DFT results

an extra Ir atom in amorphous GeS2, charge -1, mean over cells' lowest sites; r2SCAN (remark: this method missed its lab check; a learned potential made the glass; the guest binds to a flaw of the glass in some cells); distance from Ir to its nearest atom 2.31 Å
excess Ir atom in non-crystalline AlN, charge 0, mean over cells' lowest sites; r2SCAN (remark: this method missed its lab check; a learned potential made the glass); distance from Ir to its nearest atom 2.02 Å
excess Ir atom in non-crystalline Y2Si2O7, charge -1, mean over cells' lowest sites; r2SCAN (remark: this method missed its lab check; a learned potential made the glass); distance from Ir to its nearest atom 2.03 Å
single Ir interstitial in H-free a-SiOC containing 9% C, charge 0, mean over cells' lowest sites; r2SCAN (remark: this method missed its lab check; the glass is a bond-switching model); distance from Ir to its nearest atom 1.96 Å
hafnium [P63/mmc], Ir_Hf at the (0001) I2 stacking fault; r2SCAN; distance from Ir to its nearest atom (on the site nearest the fault plane) 2.671 Å; distance from Ir to its nearest atom (far from the fault) 2.641 Å; relaxation volume (far from the fault) -8.0 Å³